First-principles data

When Be3 Se1 Te3 Zn1 [R3m, #160] is calculated with AM05 (remark: doubtful: it includes the strain energy of another functional's geometry), the formation energy is -0.39 eV per atom.

We ran DFT (PBEsol) on Hg1 Li2 S3 Si1 Te1 [Cm, #8] and found that its formation energy is -0.76 eV per atom.